First-principles data

Q: What does r²SCAN give for O vacancy in low-density a-InGaZnO$_4$ (density 5.24 g/cm³) (remark: a learned potential made the glass; not checked against measurements; the RPA puts such levels lower in energy)?
A: The standard deviation over sites of the Fermi level at which charge states +2 and 0 have equal formation energy is 0.32 eV, the site-to-site variation (standard deviation) of the +2/0 level, after any energetically favourable hop at each charge is 0.20 eV and the std. dev. over sites of the (+2/0) charge-state transition level, both charges at a fixed site is 0.32 eV.